Simulation summary

HISS predicts that the (100) face of U2Fe2Sn (#127) (10.8 Å film) (remark: doubtful: it includes the strain energy of another functional's geometry) has a surface energy of 1.6 J/m².
r²SCAN gives Hf4Ir3RhAs4 (#215) an elastic Debye temperature of 285.5 K.
r²SCAN+D3(BJ)-ATM gives the (010) face of Rh2O3(II)-type gallium sesquioxide (5.0 Å film) an electron affinity of 5.0 eV. Measurements on Ga2O3 (C2/m) find an electron affinity of 4 eV (approximate).
HSE predicts that Mo-site W (W_Mo) in MoPt2Si3 (#26) (1 in 4) has a density of states within about 0.4 eV of the Fermi level of 0.150 states/eV per atom.